Mn3Co4Pt in P-4m2, +4.5% shear, axes [100] and [001] | PBEsol+DMFT | largest long-lived d-shell local moment in the paramagnetic state 2.834 Bohr magnetons | largest equal-time local magnetic moment of any d shell 3.204 Bohr magnetons
CuSnO2 in C2/m, -1.5% biaxial strain in the (010) plane | PBEsol+DMFT | largest long-lived d-shell local moment in the paramagnetic state 0.834 Bohr magnetons | largest equal-time local magnetic moment of any d shell 0.935 Bohr magnetons
Ni5Ge in C2/m, biaxial ε_∥ = +1%, (100) plane | PBEsol+DMFT | largest long-lived d-shell local moment in the paramagnetic state 0.212 Bohr magnetons | largest equal-time local magnetic moment of any d shell 1.023 Bohr magnetons | mass enhancement m*/m 1.807
Sr2CoZnO2Se2 in P3m1 | PBEsol+DMFT | largest long-lived d-shell local moment in the paramagnetic state 2.825 Bohr magnetons | largest equal-time local magnetic moment of any d shell 2.860 Bohr magnetons
Sr2LuFeO6 in Fm-3m | PBEsol+DMFT | largest long-lived d-shell local moment in the paramagnetic state 2.901 Bohr magnetons | largest equal-time local magnetic moment of any d shell 3.158 Bohr magnetons
FePtPdCu in I-4m2 | PBEsol+DMFT | largest long-lived d-shell local moment in the paramagnetic state 2.836 Bohr magnetons | largest equal-time local magnetic moment of any d shell 2.976 Bohr magnetons
Fe3Au8 in C2/m | PBEsol+DMFT | largest long-lived d-shell local moment in the paramagnetic state 2.793 Bohr magnetons | largest equal-time local magnetic moment of any d shell 2.889 Bohr magnetons
CdCl2-type CoCl2 in R-3m | PBEsol+DMFT | largest long-lived d-shell local moment in the paramagnetic state 2.876 Bohr magnetons | largest equal-time local magnetic moment of any d shell 2.898 Bohr magnetons
TiMn2Se6 in P-3m1, pressure: 2 GPa | PBEsol+DMFT | largest long-lived d-shell local moment in the paramagnetic state 3.016 Bohr magnetons | largest equal-time local magnetic moment of any d shell 3.279 Bohr magnetons
rubidium tetrafluoromanganate(II) in I4/mmm | PBEsol+DMFT | largest long-lived d-shell local moment in the paramagnetic state 4.910 Bohr magnetons | largest equal-time local magnetic moment of any d shell 4.919 Bohr magnetons
Ni5Si in C2/m, on the lattice of Cu5Si | PBEsol+DMFT | largest long-lived d-shell local moment in the paramagnetic state 0.213 Bohr magnetons | largest equal-time local magnetic moment of any d shell 1.031 Bohr magnetons | mass enhancement m*/m 1.881
Co3Pd in Pmmn | PBEsol+DMFT | largest long-lived d-shell local moment in the paramagnetic state 1.153 Bohr magnetons | largest equal-time local magnetic moment of any d shell 1.733 Bohr magnetons | mass enhancement m*/m 2.972
Ru8Ag in I4/mmm | PBEsol+DMFT | largest long-lived d-shell local moment in the paramagnetic state 0.124 Bohr magnetons | largest equal-time local magnetic moment of any d shell 1.594 Bohr magnetons | mass enhancement m*/m 1.224
Mn4SiC2As in P-6m2 | PBEsol+DMFT (remark: not the ground state) | largest long-lived d-shell local moment in the paramagnetic state 1.212 Bohr magnetons | largest equal-time local magnetic moment of any d shell 2.198 Bohr magnetons | mass enhancement m*/m 2.814
chromium monocarbide in I41/amd | PBEsol+DMFT | largest long-lived d-shell local moment in the paramagnetic state 0.508 Bohr magnetons | largest equal-time local magnetic moment of any d shell 1.934 Bohr magnetons | mass enhancement m*/m 1.521
Sc3CoMn2 in P4/mmm | PBEsol+DMFT | largest long-lived d-shell local moment in the paramagnetic state 2.451 Bohr magnetons | largest equal-time local magnetic moment of any d shell 2.899 Bohr magnetons